compound; space group; case; method; remark; result
monoclinic HfO2; P21/c; Cd on Hf's site, net spin 0 μB at charge 0 and 1 μB at charge -1; DFT (r2SCAN); "one charge is never the lowest (negative U); the host also self-traps holes; such energies were too low in their lab check"; E_abs for hole photoemission to the valence band from q = 0 (vertical) 4.44 eV
MoP; P-6m2, hexagonal; unsupported 0.49-nm-thick nanosheet with (11-20) faces, made, 3 atomic layers, 300 K, current along [0001]; PBEsol on rescaled r2SCAN geometries; not checked against measurements; "conductance per unit width in the ballistic limit 1.92 G₀/nm; ballistic conductance per unit cross-sectional area 0.308 ×10¹⁵ S/m²; per-area ballistic conductance ratio (G/A)/(G/A)_bulk 0.407; electrical conductivity normalized to the bulk value for the same constant relaxation time 0.269"
bare Si(111), with adatoms and rest atoms (2×2); -; recoil ejection of Si from the surface, kick along the outward normal to the Si atom, which has 3 Si-Si bonds to the surface and lies 0.70 Å below the highest atom, 1.54 nm² cell at 0 K, one trajectory after a recoil of 7.681 eV; r2SCAN molecular dynamics; -; "maximum attractive force on the departing Si atom 4.17 eV/Å; outward z-displacement of Si at max. force 1.07 Å; polar angle of the outgoing velocity as the Si comes free 1 °; kinetic energy of the outgoing silicon atom transverse to the surface normal as it comes free 0.00 eV; E_kin of the slab at the instant the ejected Si clears the surface 0.26 eV; max atomic displacement (slab atoms, at the time of Si escape) 0.28 Å"
gas-phase reaction IrCp(CO)2 → Ir(CO)2 + Cp; -; -; rev-vdW-DF2//PBE0-D3(BJ); "not checked against measurements; spin-orbit coupling is treated only roughly"; enthalpy change for the reaction at 298 K 388.9 kJ/mol
the N-terminated rock-salt TiN(111) / fcc Al(111) junction; -; listed from the bottom up, strained by up to 3%, close-packed rows parallel; DFT (r2SCAN); an idealized interface; "net QTAIM charge per unit area of the lower TiN -20.6 e/nm²; net sheet charge density of the upper Al (Bader partitioning) 20.6 e/nm²"
monoclinic ZrO2; P2_1/c, monoclinic; F on the O site adjacent to C on the O site, charge -1, on the O site with 4 Zr at 2.15 to 2.27 Å and the O site with 3 Zr at 2.05 to 2.16 Å; DFT (r2SCAN); -; "mean Bader charge per atom for 2 Zr atoms lying 1.8 Å from the defect center 2.50 e; q_Bader(O) for one atom 2.7 Å from the defect center (lower of 2 distinct values at this distance) -1.36 e; Bader charge of one O atom 2.7 Å from the defect center (higher value of the 2 types at that distance) -1.30 e; Bader partial charge q on one zirconium atom lying 2.8 Å from the defect center 2.53 e; Bader partial charge q on one oxygen atom lying 2.9 Å from the defect center -1.36 e; Bader partial charge q on one oxygen atom lying 3.0 Å from the defect center -1.35 e"
Zr3Al; Pm-3m, cubic; r2SCAN structure; LAK + Boltzmann transport with a constant relaxation time; "the same calculation in r2SCAN missed its lab check on Hall coefficients for a constant mean free path; the mean Hall coefficient's sign depends on the scattering that is assumed"; initial slope dρ_H/dB of the ordinary Hall resistivity at 295 K (negative if electron-like) 1.90 ×10⁻¹⁰ m³/C
H interstitial in amorphous In-Ga-O (In:Ga = 2:1); -; 180-atom sample no. 4; DFT (r2SCAN); "a learned potential made the glass; not checked against measurements; the RPA puts such levels lower in energy"; depth of the (+1/-1) level below the conduction band edge with each charge state at its most stable site and only the hydride counted at -1 -1.08 eV
gaseous GaMe2(NiPr2); -; name: (diisopropylamido)dimethylgallium; B2GP-PLYP-D3(BJ)//ωB97X-D3(BJ); not checked against measurements; adiabatic ionization energy 7.01 eV
gas-phase dissociation Si(iPr)3 → Si(iPr)2 + iPr; -; -; B2GP-PLYP-D3(BJ)//ωB97X-D3(BJ); not checked against measurements; bond cleavage energy at 0 K 2.38 eV
the reaction TiNBr2* → TiBr2* + N* on N/Ti-terminated TiN(100); -; -; rev-vdW-DF2; -; "stretched Ti-N bond length in the TS geometry (bond breaking) 3.16 Å; magnitude of the TS imaginary frequency with the slab atoms held fixed 34 1/cm; Bader charge on the adsorbate in the transition state (net) -0.73 e; zero-point energy correction to the forward activation energy -0.03 eV"
fcc Rh(111)/B/fcc Rh(111) junction with 12.4 B atoms per nm²; -; listed from the bottom up, close-packed rows parallel, the two leads twinned; DFT (r2SCAN); "this method missed its lab check; an idealized interface; it has moments that may be an artifact"; minimum work of separation 4.04 J/m^2